- metal-insulator-metal stack of monoclinic (010) HfO2 with (001) TiN electrodes, C on O's site (2.2 Å into the monoclinic HfO2(010) from the electrode's outer plane; nearest its centre are C at 0.0 Å, Ti at 2.0 Å and Hf at 2.1 Å) in a stack: PBEsol on r2SCAN geometries (remark: atoms' shifts narrowly missed their lab check; one small model of the interface; the stack has a lower, rebuilt form; includes a wider rearrangement of the stack) initial-state N 1s core-level shift (CLS) in binding energy due to the defect for a single atom at 3.0 Å from its centre (lower in value of 2 inequivalent sites there) -0.06 eV, mean initial-state N 1s core-level shift (CLS) in binding energy due to the defect for 2 atoms at 3.0 Å from its centre (higher in value of 2 inequivalent sets there) 0.01 eV, defect-induced initial-state O 1s CLS of a single atom at 3.0 Å from the centre of the defect 0.67 eV, initial-state O 1s core-level shift (CLS) in binding energy due to the defect for a single atom at 3.1 Å from its centre (lower in value of 2 inequivalent sites there) -0.21 eV, initial-state O 1s core-electron binding energy shift (ΔCEBE) induced by the defect on one atom lying 3.1 Å from its centre, the higher in value of 2 classes at that radius 0.55 eV, defect-induced initial-state N 1s CLS of a single atom at 3.1 Å from the centre of the defect -0.11 eV
- adsorbate-free β-Ga2O3(010), reaction Ga(CH3COO)3* + 3 H* (on O) → Ga vacancy holding 3 H + Ga(CH3COO)3(g) at a top Ga atom (originally bonded to 3 O), 1.37 nm² cell: r2SCAN+rVV10 (remark: not checked against measurements; a state may be metastable; the surface is metastable, as it has a lower form) ΔE_des of the etch product 5.17 eV